Computed values

| formula | symmetry | system | functional | remark | conduction-band effective mass [m_e] |
|---|---|---|---|---|---|
| CdZnHf4O10 | No. 38 | - | DFT (PBEsol) | - | 0.49 |
| TaNb2VO10 | No. 6 | ε = +2% along [010], all other strain components zero | DFT (r2SCAN) | doubtful | 2.34 |
| BiSbAs2O10 | P-1 | -1% biaxial strain in the (100) plane | DFT (PBE) | - | 0.65 |
| SnSiC2 | No. 115 | under uniaxial strain of +1.6% in the [100] direction | DFT (PBE) | - | 0.31 |
| WMoSe4 | No. 164 | at 6 GPa | rev-vdW-DF2 | - | 0.45 |
| HfSiC2 | No. 156 | - | GLLB-SC | - | 0.69 |
| InGa3N4 | No. 156 | under uniaxial strain of -1% in the [0001] direction | PBE+D3(BJ) | - | 0.12 |
| Na3SbSeS3 | No. 160 | -0.75% (0001) biaxial strain | PBE+D3 | doubtful | 0.79 |
| Ge4SSe3 | No. 6 | at 2 GPa | DFT (LDA) | - | 0.18 |
| YGa2AlP4 | No. 6 | - | AM05 | - | 0.12 |
| YF3 | Pm-3m | - | DFT (PBEsol) | - | 0.65 |
| In6AlGaSe8 | No. 38 | - | DFT (PBEsol) | - | 0.42 |
| Pb2Ge2Se2TeS | No. 6 | - | rVV10 | - | 0.35 |
| NaScTe2 | I4/mcm | - | DFT (PBE) | - | 0.60 |
| Zn6SeSTe4 | No. 21 | - | DFT (r2SCAN) | - | 0.13 |
| Cs2Pb2ClBr5 | No. 42 | -2.4% (010) biaxial strain | DFT (PBEsol) | - | 0.23 |
| Sn5MgO6 | No. 99 | +2.25% (001) biaxial strain | SCAN | - | 0.37 |
| SnO | No. 31 | - | DFT (LDA) | - | 0.30 |
| BaSrHfZrO6 | No. 47 | under uniaxial strain of +1% in the [001] direction | DFT (PBEsol) | - | 0.48 |
| Zn2Ge2AsP3 | No. 5 | at 1.5 GPa | PBE+D3 | doubtful | 0.23 |
| Sr3HfTi2O9 | No. 123 | - | DFT (r2SCAN) | - | 0.69 |
| BN | No. 42 | under uniaxial strain of +1.2% in the [100] direction | LDA (VWN) | - | 0.47 |
| GaAlO3 | No. 146 | +1% (0001) biaxial strain | DFT (PBEsol) | - | 0.32 |
| Sc2BiAlO6 | R3 | on the lattice of Sc2InAlO6 | DFT (r2SCAN) | - | 0.80 |
| Ga3AlO6 | Cm | +2% uniaxial strain along [010] | GLLB-SC | - | 0.33 |
| SiGe | No. 8 | strained +4.5% in shear between [010] and [001] | optB88-vdW | doubtful: the gap is so narrow that the bands may be inverted | 0.29 |
| CsGeI2Br | Pmmm | -2% uniaxial strain along [100] | GLLB-SC | - | 0.25 |
| GaAlBN3 | No. 38 | - | rVV10 | - | 0.34 |
| NaAgF2 | No. 123 | - | DFT (r2SCAN) | - | 0.47 |
| Rb2Cu2SeTe | P4mm | - | DFT (r2SCAN) | - | 0.16 |
| Pb2F2ClBr | No. 99 | - | optB86b-vdW | - | 0.46 |
| Zr3HfO8 | No. 123 | - | PBE+rVV10L | - | 0.84 |